r²SCAN+rVV10 predicts that initially clean Ag(111) after adsorption of 13.9 Br atoms per nm² (surface unit cell of 0.86 nm²) (remark: a rebuilt layer, which a real surface needn't reach; from a provisional projection) has a mean ICOHP of the intact back bonds to Ag before the modification (surface Ag bonded to 1 Br of the added atoms) of -0.60 eV and a mean ICOHP of the intact back bonds to Ag after the modification (surface Ag bonded to 1 Br of the added atoms) of -0.62 eV.